{"compound": "P at the Σ7 symmetric tilt GB with (321) boundary plane and [-111] rotation axis in fcc Rh", "system": "0.81 nm² per solute atom", "method": "r2SCAN", "remark": "this method missed its lab check", "segregation energy at the most stable site, relative to a substitutional site in bulk Rh (negative = favorable segregation) [eV]": -1.68}